First-principles data

BaPd2SnBi intermetallic (P2_1/m) by r²SCAN+rVV10 -> density of states at the Fermi energy including spin-orbit interaction 0.39 per eV per atom
La2Cu3Au2 intermetallic (C2/m) by r2SCAN -> density of states at the Fermi energy including spin-orbit interaction 0.54 per eV per atom
yttrium silver telluride Y2AgTe (Cmcm) by r²SCAN+rVV10 -> density of states at the Fermi energy including spin-orbit interaction 0.57 per eV per atom
ZrTeSe (P3m1) by r²SCAN+rVV10 -> density of states at the Fermi energy including spin-orbit interaction 0.12 per eV per atom
Hf2WCr3 intermetallic (R-3m) by r2SCAN -> density of states at the Fermi energy including spin-orbit interaction 0.45 per eV per atom, E_coh (SOC) 4.98 eV atom⁻¹
Ta2Pd9Ga intermetallic (P4/mmm) by r2SCAN -> density of states at the Fermi energy including spin-orbit interaction 0.55 per eV per atom
Ba5MgAu2 intermetallic (I4/mcm) by r2SCAN -> density of states at the Fermi energy including spin-orbit interaction 0.91 per eV per atom
PdAuAl intermetallic (P-62m) by r2SCAN -> density of states at the Fermi energy including spin-orbit interaction 0.18 per eV per atom